Computed values

Within GGA-PBEsol, a suspended (111)-oriented film, 1.13 nm in thickness, of platinum (Pt) [Fm-3m] (slab of 5 atomic layers, ordered H adlayer (7.5 atoms/nm²) on the top surface, 300 K, transport along [10-1], projected onto atomic spheres) is found to have a relative contribution of adsorbed hydrogen to the ballistic conductance of 0.1 %, a fraction of the ballistic conductance carried by layer 1 from the top of 14.8 %, a fraction of the ballistic conductance carried by layer 2 from the top of 20.4 %, a fraction of the ballistic conductance carried by layer 3 from the top of 21.4 %, a fraction of the ballistic conductance carried by layer 4 from the top of 23.6 % and a fraction of the ballistic conductance carried by layer 5 from the top of 19.7 %.